Formula  Space group  System  Method  Remark  Highest zone-center phonon frequency [cm⁻¹]
V4Al23  P63/mmc, No. 194  -  SevenNet-0 (machine-learned potential)  without LO-TO splitting  300
C2Cl16Si6  P-1, No. 2  external pressure of 4.5 GPa  r²SCAN+D3(BJ)  without LO-TO splitting  920
Mn4Fe2GeSi  P-4m2, No. 115  -  MACE-MPA-0 (machine-learned potential)  without LO-TO splitting  328
anti-CdCl2-type cesium oxide  -  -  LDA  without LO-TO splitting  325
TiNiCu2  F-43m, No. 216  -  EAM (force field)  without LO-TO splitting  271
NbTa4Mo  C2/m, No. 12  -  MACE-MPA-0 (machine-learned potential)  without LO-TO splitting  188
TiVO4  Pmc21, No. 26  -  r2SCAN  without LO-TO splitting  864
Ru7IrNi2  P3m1  -  PET-OMat-S (machine-learned potential)  without LO-TO splitting  263